Simulation summary

Crystal & Symmetry & Functional & Remark & Mixing energy relative to SnAs and SnSb in the Fm$\bar{3}$m structure [meV per atom] \\
\hline
ordered SnSb$_{0.75}$As$_{0.25}$ & Pm$\bar{3}$m & PBE & doubtful: the cell and its end members may not have kept one structure & 26.01 \\